With LAK with a full core hole on r2SCAN geometries, we obtain for an O atom (of a hydroxyl; neighbours Zn at 2.06 Å (which has 4 O), In at 2.28 Å (6 O), In at 2.29 Å (6 O); H at 0.972 Å; 0.97 Å from the defect) at interstitial H (charge +1; as a hydroxyl; nearest metals Zn at 2.5 Å, In at 2.6 Å, In at 2.6 Å, Zn at 2.6 Å and Zn at 2.9 Å) in amorphous In-Zn oxide (In:Zn = 1:1) (1 eV broadening, energy scale calibrated to ZnO's measured peak) (remark: such values missed their lab check; a learned potential made the glass; includes a lasting rearrangement of the glass) an onset of the O K-edge absorption (where the cross-section reaches 0.25 Mb) of 533.60 eV, a centroid of the O K-edge absorption (over 528 to 548 eV) of 539.12 eV, a peak energy of the O K-edge absorption (1st of 2 peaks) of 535.4 eV and a peak energy of the O K-edge absorption (2nd of 2 peaks) of 539.0 eV.

Calculations on an O atom (neighbours Ga at 1.84 Å (which has 4 O), Zn at 2.02 Å (4 O), In at 2.09 Å (6 O)) in underdense amorphous InGaZnO4 of density 4.75 g/cm³ (defect-free quenched configuration #3, spectral broadening 1 eV, measured ZnO peak used as the energy calibration standard) with r2SCAN with a full core hole (remark: such values missed their lab check; a learned potential made the glass) yield an onset of the O K-edge absorption (where the cross-section reaches 0.25 Mb) of 531.71 eV, a centroid of the O K-edge absorption (over 528 to 548 eV) of 538.69 eV, a peak energy of the O K-edge absorption (1st of 4 peaks) of 533.1 eV, a peak energy of the O K-edge absorption (2nd of 4 peaks) of 536.8 eV, a peak energy of the O K-edge absorption (3rd of 4 peaks) of 540.3 eV and a peak energy of the O K-edge absorption (4th of 4 peaks) of 544.8 eV.

Calculations on an O atom (neighbours In at 2.06 Å (which has 6 O), In at 2.06 Å (6 O), In at 2.10 Å (6 O)) in In2O3 in the amorphous phase (defect-free quenched configuration #3, spectral broadening 1 eV, measured ZnO peak used as the energy calibration standard) with LAK with a full core hole on r2SCAN geometries (remark: such values missed their lab check; a learned potential made the glass) yield an onset of the O K-edge absorption (where the cross-section reaches 0.25 Mb) of 531.28 eV, a centroid of the O K-edge absorption (over 528 to 548 eV) of 538.45 eV, a peak energy of the O K-edge absorption (1st of 2 peaks) of 533.1 eV and a peak energy of the O K-edge absorption (2nd of 2 peaks) of 540.2 eV.

Calculations on an O atom (neighbours Ga at 1.91 Å (which has 5 O), Zn at 1.92 Å (4 O), In at 2.09 Å (6 O), Zn at 2.43 Å (5 O)) in a-In–Ga–Zn–O with cation ratio In:Ga:Zn = 1:1:2 (defect-free quenched configuration #3, spectral broadening 1 eV, measured ZnO peak used as the energy calibration standard) with r2SCAN with half a core hole (remark: such values missed their lab check; a learned potential made the glass) yield an onset of the O K-edge absorption (where the cross-section reaches 0.25 Mb) of 531.84 eV, a centroid of the O K-edge absorption (over 528 to 548 eV) of 539.00 eV, a peak energy of the O K-edge absorption (1st of 4 peaks) of 533.6 eV, a peak energy of the O K-edge absorption (2nd of 4 peaks) of 535.6 eV, a peak energy of the O K-edge absorption (3rd of 4 peaks) of 540.4 eV and a peak energy of the O K-edge absorption (4th of 4 peaks) of 544.6 eV.

With r2SCAN with half a core hole, we obtain for an O atom (neighbours Zn at 1.94 Å (which has 4 O), In at 2.01 Å (5 O), In at 2.10 Å (6 O), Zn at 2.19 Å (4 O); 2.2 Å from the defect) at an O vacancy (charge +2; the missing O was bonded to 2 In, 1 Ga and 1 Zn; nearest metals Zn at 2.1 Å, In at 2.4 Å, Ga at 2.5 Å, In at 2.7 Å and Zn at 3.3 Å) in a-In–Ga–Zn–O with cation ratio In:Ga:Zn = 3:1:1 (spectral broadening 1 eV, measured ZnO peak used as the energy calibration standard) (remark: such values missed their lab check; a learned potential made the glass; includes a lasting rearrangement of the glass) an onset of the O K-edge absorption (where the cross-section reaches 0.25 Mb) of 531.61 eV, a centroid of the O K-edge absorption (over 528 to 548 eV) of 538.87 eV, a peak energy of the O K-edge absorption (1st of 3 peaks) of 534.1 eV, a peak energy of the O K-edge absorption (2nd of 3 peaks) of 536.2 eV and a peak energy of the O K-edge absorption (3rd of 3 peaks) of 540.2 eV.

Calculations on an O atom (neighbours Ga at 1.88 Å (which has 4 O), In at 2.09 Å (5 O), In at 2.18 Å (5 O), In at 2.58 Å (6 O); 2.48 Å from the defect) at an O vacancy (charge +2; the missing O was bonded to 3 In; nearest metals In at 2.3 Å, In at 2.3 Å, In at 2.5 Å, In at 3.1 Å and In at 3.2 Å) in a-In–Ga–Zn–O with cation ratio In:Ga:Zn = 10:1:1 (spectral broadening 1 eV, measured ZnO peak used as the energy calibration standard) with r2SCAN with half a core hole (remark: such values missed their lab check; a learned potential made the glass) yield an onset of the O K-edge absorption (where the cross-section reaches 0.25 Mb) of 531.56 eV, a centroid of the O K-edge absorption (over 528 to 548 eV) of 538.66 eV, a peak energy of the O K-edge absorption (1st of 3 peaks) of 534.3 eV, a peak energy of the O K-edge absorption (2nd of 3 peaks) of 537.6 eV and a peak energy of the O K-edge absorption (3rd of 3 peaks) of 545.8 eV.

With LAK with a full core hole on r2SCAN geometries, we obtain for the O atom (of those within 4 Å) whose 1s level changes most at an O vacancy (charge 0) in a-In–Ga–Zn–O with cation ratio In:Ga:Zn = 2:1:1 (remark: such values missed their lab check; a learned potential made the glass; some sites may ionize in a larger cell; some sites include a lasting rearrangement of the glass) an onset of the O K-edge absorption (where the cross-section reaches 0.25 Mb, with 1 eV broadening, calibrated to ZnO's measured peak, mean over 16 sites) of 531.33 eV, an onset of the O K-edge absorption (where the cross-section reaches 0.25 Mb, with 1 eV broadening, calibrated to ZnO's measured peak, lowest of 16 sites) of 530.45 eV, an onset of the O K-edge absorption (where the cross-section reaches 0.25 Mb, with 1 eV broadening, calibrated to ZnO's measured peak, highest of 16 sites) of 532.01 eV, a scatter (1σ) of the onset of the O K-edge absorption (over 16 sites) of 0.39 eV, an onset of the O K-edge absorption (where the cross-section reaches 0.25 Mb, with 1 eV broadening, calibrated to ZnO's measured peak, mean over the 3 sites where it's bonded to 2 In and 1 Ga) of 531.62 eV and an onset of the O K-edge absorption (where the cross-section reaches 0.25 Mb, with 1 eV broadening, calibrated to ZnO's measured peak, mean over the 4 sites where it's bonded to 2 In and 1 Zn) of 530.91 eV.

With r2SCAN with half a core hole, we obtain for an O atom (neighbours Zn at 1.87 Å (which has 4 O), Zn at 1.99 Å (4 O), In at 2.03 Å (4 O)) in a-In–Ga–Zn–O with cation ratio In:Ga:Zn = 4:2:3 (defect-free quenched configuration #3, spectral broadening 1 eV, measured ZnO peak used as the energy calibration standard) (remark: such values missed their lab check; a learned potential made the glass) an onset of the O K-edge absorption (where the cross-section reaches 0.25 Mb) of 530.94 eV, a centroid of the O K-edge absorption (over 528 to 548 eV) of 538.73 eV, a peak energy of the O K-edge absorption (1st of 3 peaks) of 534.8 eV, a peak energy of the O K-edge absorption (2nd of 3 peaks) of 538.1 eV and a peak energy of the O K-edge absorption (3rd of 3 peaks) of 545.5 eV.

With r2SCAN with a full core hole, we obtain for an O atom (neighbours Ga at 1.80 Å (which has 4 O), Zn at 1.91 Å (4 O), Zn at 1.94 Å (4 O); 3.54 Å from the defect) at an O vacancy (charge +2; the missing O was bonded to 1 In and 3 Zn; nearest metals Zn at 1.8 Å, Zn at 2.7 Å, In at 3.1 Å, Zn at 3.5 Å and Ga at 3.6 Å) in a-In–Ga–Zn–O with cation ratio In:Ga:Zn = 2:1:2 (spectral broadening 1 eV, measured ZnO peak used as the energy calibration standard) (remark: such values missed their lab check; a learned potential made the glass; includes a lasting rearrangement of the glass) an onset of the O K-edge absorption (where the cross-section reaches 0.25 Mb) of 532.05 eV, a centroid of the O K-edge absorption (over 528 to 548 eV) of 538.68 eV, a peak energy of the O K-edge absorption (1st of 2 peaks) of 535.9 eV and a peak energy of the O K-edge absorption (2nd of 2 peaks) of 542.1 eV.

Calculations on an O atom (neighbours Ga at 1.84 Å (which has 4 O), Zn at 1.96 Å (4 O), In at 2.16 Å (6 O)) in a-In–Ga–Zn–O with cation ratio In:Ga:Zn = 3:1:2 (sample from quench run 1, no defects, structurally rearranged to lower energy, line broadening of 1 eV, absolute energy scale set by the measured peak of ZnO) with LAK with a full core hole on r2SCAN geometries (remark: such values missed their lab check; a learned potential made the glass) yield an onset of the O K-edge absorption (where the cross-section reaches 0.25 Mb) of 531.74 eV, a centroid of the O K-edge absorption (over 528 to 548 eV) of 538.51 eV, a peak energy of the O K-edge absorption (1st of 3 peaks) of 533.1 eV, a peak energy of the O K-edge absorption (2nd of 3 peaks) of 537.4 eV and a peak energy of the O K-edge absorption (3rd of 3 peaks) of 546.3 eV.

Calculations on an O atom (neighbours In at 2.14 Å (which has 5 O), In at 2.19 Å (6 O), In at 2.23 Å (6 O), In at 2.26 Å (6 O); 2.36 Å from the defect) at an O vacancy (charge +2; the missing O was bonded to 2 In and 1 Ga; nearest metals In at 2.1 Å, Ga at 2.5 Å, In at 2.6 Å, In at 3.2 Å and In at 3.3 Å) in a-In-Ga-O (cation ratio In:Ga = 1:1) (spectral broadening 1 eV, measured ZnO peak used as the energy calibration standard) with r2SCAN with a full core hole (remark: such values missed their lab check; a learned potential made the glass; includes a lasting rearrangement of the glass) yield an onset of the O K-edge absorption (where the cross-section reaches 0.25 Mb) of 531.52 eV, a centroid of the O K-edge absorption (over 528 to 548 eV) of 538.20 eV, a peak energy of the O K-edge absorption (1st of 3 peaks) of 533.6 eV, a peak energy of the O K-edge absorption (2nd of 3 peaks) of 537.8 eV and a peak energy of the O K-edge absorption (3rd of 3 peaks) of 539.6 eV.

With r2SCAN with half a core hole, we obtain for an O atom (neighbours Ga at 1.88 Å (which has 4 O), Zn at 2.01 Å (4 O), Zn at 2.02 Å (4 O), Ga at 2.10 Å (5 O)) in amorphous In-Ga-Zn oxide (In:Ga:Zn = 1:3:6) (defect-free, quenched sample 2, 1 eV broadening, energy scale calibrated to ZnO's measured peak) (remark: such values missed their lab check; a learned potential made the glass) an onset of the O K-edge absorption (where the cross-section reaches 0.25 Mb) of 532.39 eV, a centroid of the O K-edge absorption (over 528 to 548 eV) of 539.03 eV, a peak energy of the O K-edge absorption (1st of 3 peaks) of 533.8 eV, a peak energy of the O K-edge absorption (2nd of 3 peaks) of 536.7 eV and a peak energy of the O K-edge absorption (3rd of 3 peaks) of 538.9 eV.

Calculations on an O atom (neighbours Zn at 1.92 Å (which has 4 O), Zn at 1.95 Å (4 O), In at 2.15 Å (6 O); 2.3 Å from the defect) at an O vacancy (charge +2; the missing O was bonded to 2 In, 1 Ga and 1 Zn; nearest metals In at 1.9 Å, Zn at 2.0 Å, Ga at 2.4 Å, In at 2.6 Å and Zn at 3.2 Å) in amorphous In-Ga-Zn oxide (In:Ga:Zn = 1:1:4) (1 eV broadening, energy scale calibrated to ZnO's measured peak) with r2SCAN with a full core hole (remark: such values missed their lab check; a learned potential made the glass) yield an onset of the O K-edge absorption (where the cross-section reaches 0.25 Mb) of 531.46 eV, a centroid of the O K-edge absorption (over 528 to 548 eV) of 538.34 eV, a peak energy of the O K-edge absorption (1st of 2 peaks) of 533.2 eV and a peak energy of the O K-edge absorption (2nd of 2 peaks) of 541.8 eV.

With LAK with a full core hole on r2SCAN geometries, we obtain for an O atom (neighbours Ga at 1.80 Å (which has 4 O), In at 2.13 Å (6 O), In at 2.14 Å (6 O)) in a-In–Ga–Zn–O with cation ratio In:Ga:Zn = 4:1:1 (defect-free quenched configuration #4, spectral broadening 1 eV, measured ZnO peak used as the energy calibration standard) (remark: such values missed their lab check; a learned potential made the glass) an onset of the O K-edge absorption (where the cross-section reaches 0.25 Mb) of 532.03 eV, a centroid of the O K-edge absorption (over 528 to 548 eV) of 538.19 eV, a peak energy of the O K-edge absorption (1st of 2 peaks) of 533.9 eV and a peak energy of the O K-edge absorption (2nd of 2 peaks) of 537.7 eV.

Calculations on an O atom (neighbours Ga at 1.78 Å (which has 5 O), Ga at 1.78 Å (4 O)) in amorphous Ga2O3 (defect-free, quenched sample 2, 1 eV broadening, energy scale calibrated to ZnO's measured peak) with r2SCAN with half a core hole (remark: such values missed their lab check; a learned potential made the glass) yield an onset of the O K-edge absorption (where the cross-section reaches 0.25 Mb) of 531.89 eV, a centroid of the O K-edge absorption (over 528 to 548 eV) of 539.13 eV, a peak energy of the O K-edge absorption (1st of 3 peaks) of 534.2 eV, a peak energy of the O K-edge absorption (2nd of 3 peaks) of 537.5 eV and a peak energy of the O K-edge absorption (3rd of 3 peaks) of 546.1 eV.

Calculations on an O atom (neighbours Ga at 1.87 Å (which has 4 O), Zn at 1.98 Å (4 O), In at 2.14 Å (5 O), Zn at 2.31 Å (4 O)) in a-In–Ga–Zn–O with cation ratio In:Ga:Zn = 5:1:3 (defect-free quenched configuration #4, spectral broadening 1 eV, measured ZnO peak used as the energy calibration standard) with r2SCAN with a full core hole (remark: such values missed their lab check; a learned potential made the glass) yield an onset of the O K-edge absorption (where the cross-section reaches 0.25 Mb) of 532.26 eV, a centroid of the O K-edge absorption (over 528 to 548 eV) of 538.38 eV, a peak energy of the O K-edge absorption (1st of 2 peaks) of 535.1 eV and a peak energy of the O K-edge absorption (2nd of 2 peaks) of 543.4 eV.

With LAK with a full core hole on r2SCAN geometries, we obtain for an O atom (neighbours Zn at 1.93 Å (which has 4 O), Zn at 1.94 Å (4 O), Zn at 1.97 Å (4 O), Zn at 1.97 Å (4 O); 2.82 Å from the defect) at an O vacancy (charge 0; the missing O was bonded to 1 In and 3 Zn; nearest metals Zn at 1.7 Å, In at 1.9 Å, Zn at 2.1 Å, Zn at 2.4 Å and Zn at 3.2 Å) in a-In-Zn-O (cation ratio In:Zn = 1:3) (spectral broadening 1 eV, measured ZnO peak used as the energy calibration standard) (remark: such values missed their lab check; a learned potential made the glass; it may ionize in a larger cell) an onset of the O K-edge absorption (where the cross-section reaches 0.25 Mb) of 532.33 eV, a centroid of the O K-edge absorption (over 528 to 548 eV) of 538.80 eV, a peak energy of the O K-edge absorption (1st of 3 peaks) of 534.3 eV, a peak energy of the O K-edge absorption (2nd of 3 peaks) of 536.7 eV and a peak energy of the O K-edge absorption (3rd of 3 peaks) of 543.4 eV.

Calculations on an O atom (of a hydroxyl; neighbours Zn at 2.05 Å (which has 4 O), In at 2.10 Å (6 O), In at 2.54 Å (6 O); H at 0.971 Å; 0.97 Å from the defect) at interstitial H (charge +1; as a hydroxyl; nearest metals Zn at 2.2 Å, Zn at 2.5 Å, In at 2.6 Å, In at 2.7 Å and Ga at 2.9 Å) in a-In–Ga–Zn–O with cation ratio In:Ga:Zn = 5:1:6 (spectral broadening 1 eV, measured ZnO peak used as the energy calibration standard) with r2SCAN with half a core hole (remark: such values missed their lab check; a learned potential made the glass) yield an onset of the O K-edge absorption (where the cross-section reaches 0.25 Mb) of 533.53 eV, a centroid of the O K-edge absorption (over 528 to 548 eV) of 539.66 eV, a peak energy of the O K-edge absorption (1st of 2 peaks) of 535.7 eV and a peak energy of the O K-edge absorption (2nd of 2 peaks) of 540.4 eV.

With r2SCAN with half a core hole, we obtain for an O atom (neighbours Ga at 1.86 Å (which has 4 O), Zn at 1.99 Å (4 O), In at 2.24 Å (5 O)) in a-In–Ga–Zn–O with cation ratio In:Ga:Zn = 1:2:1 (defect-free quenched configuration #3, spectral broadening 1 eV, measured ZnO peak used as the energy calibration standard) (remark: such values missed their lab check; a learned potential made the glass) an onset of the O K-edge absorption (where the cross-section reaches 0.25 Mb) of 531.92 eV, a centroid of the O K-edge absorption (over 528 to 548 eV) of 538.36 eV, a peak energy of the O K-edge absorption (1st of 3 peaks) of 534.5 eV, a peak energy of the O K-edge absorption (2nd of 3 peaks) of 538.5 eV and a peak energy of the O K-edge absorption (3rd of 3 peaks) of 545.1 eV.